First-principles data

At the DFT-LDA level, sphalerite-structure Al0.67Sc0.33N:Y (2.08 at.% of cations) (fully relaxed Al31Sc16YN48 supercell, one special quasi-random structure) (remark: not checked against measurements) shows an energy relative to the wurtzite phase of 112.8 meV per formula unit.